Simulation summary

r²SCAN+rVV10 gives an O atom (in C5MoO5; bonded to C; O-C 1.14 Å; one of 2 alike) of the adsorbed product of the step Mo(CO)6 → Mo(CO)5* + CO on OH-terminated m-HfO$_{2}$($\bar{1}$11) (terminal OH: 2.3 nm⁻², bridging OH: 2.3 nm⁻²) (coverage 0.76 per nm²) (remark: the product may have lower forms) a height above the topmost non-hydrogen atom of the adsorbate-free surface of 2.5 Å.

r2SCAN meta-GGA predicts that Mg and Ti co-doped wurtzite AlN (8.33% and 8.33% of cation sites, respectively) ((0001) film at +1% biaxial strain, one quasi-random Al40Mg4Ti4N48 cell) (remark: the same calculation in r2SCAN+rVV10 missed its lab check) has a k_t² of 12.6 %.